Computed values

rev-vdW-DF2//r²SCAN+rVV10 predicts that the reaction MoO2Cl2 → MoOCl2* + O* at a full inhibitor layer of pyridine (bound by pyridine → C5H4N* + H*; 3.8 per nm²) on bare C54-phase TiSi2(001) (1.57 nm² cell) (remark: not checked against measurements; a lower path may exist; the slab has a lower form; the top may be a constrained point on the way into the layer) has a transition-state energy (relative to the separated reactants) of -0.84 eV and a shift of the transition-state energy by the inhibitor (inhibited less uninhibited surface, each at its best site) of 4.05 eV.
ωB97M-V//r²SCAN+rVV10 gives the reaction [C2H5O]* + Ru(EtCp)2 → EtCp* + [C2H5O]Ru(EtCp) (Ru(EtCp)2 = bis(ethylcyclopentadienyl)ruthenium) at a full inhibitor layer of ethanol (bound by EtOH + OH* → C2H5O* + H2O; 4.7 per nm²) on a-Ta2O5 with a surface OH coverage of 4.7 per nm² (1.27 nm² cell) (remark: not checked against measurements; from a constrained structure, not a true saddle; one patch of a glass that a learned potential made; the products lie above the transition state; the slab has a lower form) a transition-state energy (relative to the separated reactants) of 1.99 eV.
HSE06-D3(BJ)//r²SCAN+rVV10 with a ωB97M-V cluster correction gives the reaction MoHOBr2* + H2 → MoH2OBr* + HBr on Si(100)-(2×1), with one H on each dimer atom, carrying the product of MoO2Br2 → MoOBr2(H)* + O* (with what it took from the surface in brackets) (1.18 nm² cell) (remark: not checked against measurements) a transition-state energy (relative to the separated reactants) of 0.74 eV, a reaction energy (from the separated reactants to the adsorbed products) of 0.18 eV, a reaction energy (from the separated reactants to the separated products) of 0.43 eV and a desorption energy of the gaseous product of 0.25 eV.
PBE0-D3(BJ) on r²SCAN+rVV10 geometries predicts that the reaction Si-CH3 + NH3 → Si-NH2 + CH4 of one molecule with one Si-CH3 bond in porous organosilicate glass (SiCOH) with two methyl groups to three Si (modelled as Si27C18O45H54) (lowest found in a search over such bonds) (remark: barely checked against measurements; the glass is a bond-switching model; probably about 0.2 eV too low, to judge by coupled cluster on molecules) has a transition-state energy (relative to the free gas and the empty glass) of 1.99 eV.
optB88-vdW//r²SCAN+rVV10 gives the reaction HfCp(NMe2)3 → C11H22HfN3* + H* (by C-H scission; HfCp(NMe2)3 = (cyclopentadienyl)tris(dimethylamido)hafnium) at a full inhibitor layer of trichloro(propyl)silane (bound by Si(nPr)Cl3 → SiC3H7Cl2* + Cl*; 2.0 per nm²) on Cu(111) (clean surface) (1.48 nm² cell) (remark: not checked against measurements; the inhibitors move aside, over an unknown barrier) a transition-state energy (relative to the separated reactants) of -0.29 eV, an activation barrier (from the adsorbed state) of 0.77 eV and a shift of the transition-state energy by the inhibitor (inhibited less uninhibited surface, each at its best site) of 0.24 eV.
r²SCAN+rVV10 predicts that the reaction [C4H10O3P]H* + Hf(OtBu)4 → [C4H10O3P]Hf(OtBu)3* + tBuOH (Hf(OtBu)4 = tetrakis(tert-butoxo)hafnium) at a full inhibitor layer of butylphosphonic acid (bound by BuPO3H2 → PC4H10O3* + ½ H2; 5.4 per nm²) on bare W(110) (1.48 nm² cell) (remark: not checked against measurements; a lower path may exist; from a constrained structure, not a true saddle) has a transition-state energy (relative to the separated reactants) of 5.25 eV and an activation barrier (from the adsorbed state) of 6.13 eV.
rev-vdW-DF2 on r²SCAN+rVV10 geometries predicts that the reaction Hf-O + H2 → Hf-H + H-O of one molecule with one Hf-O bond in a-HfO2 (at one 2.2 Å bond picked as typical, with the attacked Hf bonded to 8 O, and the leaving O to 3 Hf at angles of 103° and 144° to the bond) (remark: barely checked against measurements; a learned potential made the glass; other bonds change too; probably about 0.2 eV too low, to judge by coupled cluster on molecules; the search is unsure in glasses with a metal; the attacked bond doesn't fully break; a higher saddle may lie on the way) has a transition-state energy (relative to the free gas and the empty glass) of 2.73 eV.
r²SCAN+rVV10 predicts that the reaction Hf(NMe2)4 → Hf(NMe2)3* + NMe2* (Hf(NMe2)4 = tetrakis(dimethylamido)hafnium) at a full inhibitor layer of HCOOH (bound by HCOOH → CHO2* + ½ H2; 7.6 per nm²) on Ru(0001) (clean surface) (1.57 nm² cell) (remark: not checked against measurements; from a constrained structure, not a true saddle; the inhibitors move aside, over an unknown barrier) has a transition-state energy (relative to the separated reactants) of 3.98 eV, an activation barrier (from the adsorbed state) of 4.97 eV and a shift of the transition-state energy by the inhibitor (inhibited less uninhibited surface, each at its best site) of 7.18 eV.
r²SCAN+rVV10 gives the reaction O-H* + Mo(NMe2)4 → O-Mo(NMe2)3* + HNMe2 (Mo(NMe2)4 = tetrakis(dimethylamido)molybdenum) at a full inhibitor layer of (dimethylamino)trimethylsilane (bound by SiMe3(NMe2) + H* → SiC3H9* + C2H7N; 2.8 per nm²), less one molecule per cell, on amorphous SiO2 with 4.1 OH per nm² (1.45 nm² cell) (remark: not checked against measurements; from a constrained structure, not a true saddle; its electronic state is in doubt; one patch of a glass that a learned potential made; the slab has a lower form) a transition-state energy (relative to the separated reactants) of 0.25 eV and an activation barrier (from the adsorbed state) of 0.95 eV.
r²SCAN+rVV10 gives the reaction [C4H9S]* + Mo(C6H6)2 → [C4H9S]Mo(C6H6)* + C6H6 at a full inhibitor layer of butanethiol (bound by BuSH → C4H9S* + ½ H2; 5.6 per nm²), less one molecule per cell, on bare TiN(100) (1.78 nm² cell) (remark: not checked against measurements; a structure isn't fully relaxed; from a constrained structure, not a true saddle; the reference layer relaxed to a lower form) a transition-state energy (relative to the separated reactants) of 2.81 eV.
rev-vdW-DF2//r²SCAN+rVV10 predicts that the reaction Hf(MeCp)2Me2 → Hf(MeCp)Me2* + MeCp* (Hf(MeCp)2Me2 = dimethylbis(methylcyclopentadienyl)hafnium) on Pt(111) (clean surface) (1.07 nm² cell) (remark: r2SCAN+rVV10 missed its lab check on barriers; a higher saddle may lie on the way; crowded by its periodic images; its electronic state is in doubt; the saddle may be that of another motion) has a transition-state energy (relative to the separated reactants) of -1.67 eV.
HSE06-D3(BJ)//r²SCAN+rVV10 gives the reaction aniline → NHPh* + H* (by N-H scission, opening one of the surface's Si-N bonds) on amorphous Si3N4 with surface densities of 4.3 NH2 and 4.3 NH per nm² (1.16 nm² cell) (remark: r2SCAN+rVV10 missed its lab check on barriers; its edge-sharing tetrahedra may be unusually reactive; one patch of a glass that a learned potential made; the slab has a lower form) a transition-state energy (relative to the separated reactants) of 0.61 eV.